DFT results

compound, case, functional, remark, ¹⁷O QCC (C_Q) [MHz]
amorphous InGaZnO4 cooled from the melt at 3 K/ps, "O atom (bonded to 2 Ga and 2 Zn; 3.39 Å from the defect) at an O vacancy holding one H (charge +1; as H on metal; the missing O was bonded to 2 In and 1 Ga; nearest metals Ga at 1.8 Å, In at 2.0 Å, In at 2.4 Å, Zn at 3.2 Å and Zn at 3.3 Å)", HSE06 on r2SCAN geometries, such values missed their lab check; a learned potential made the glass, 3.34